Calculated properties

According to r²SCAN, AlO6ScY2 (I4/m) has a me* of 0.80 m0.
According to GGA-PBEsol, CoFe (P3m1) has a magnetic moment of 1.80 μB per atom. Experimentally, CoFe (Pm-3m) has a saturation moment per atom of 2.4 μB (nearly complete atomic order).
According to HSE06, vacancy-ordered double perovskite Br6Cs2Te has a calculated Eg (direct) of 2.912 eV.
At the PBE0@PBE level, Al5In3N8 (P3m1) shows a calculated Eg (direct) of 2.123 eV.
At the r²SCAN level, CuO6Pb2Zn (R3) shows a calculated VBM–CBM gap of 0.00 eV.
According to HSE06@PBE, GaInN3Y (Imm2) has a calculated Eg (direct) of 1.490 eV.
At the GGA-PBEsol level, AsIPdPt (P3m1) (remark: doubtful: it includes the strain energy of another functional's geometry) shows an E_f of -0.09 eV per atom.
At the SCAN level, AgCd2GaS4 (Pmn21) (remark: doubtful: the cell isn't fully relaxed) shows an E_f of -0.69 eV per atom.
At the LDA level, CdGeIn2O6 (P-6m2) (at 5 GPa) shows an atomic volume of 12.3 Å³/atom.
According to GFN1-xTB (tight binding), Al2GaP3 (Imm2) has an atomic volume of 21.7 Å³/atom.
At the GLLB-SC level, AgCl6Cs2In double perovskite (Fm-3m) shows a calculated VBM–CBM gap of 2.53 eV.
At the LAK level, Ge4Ni4Pd3Si (I4mm) shows a density of states N(E) averaged over approximately EF ± 0.4 eV of 0.382 states/eV per atom.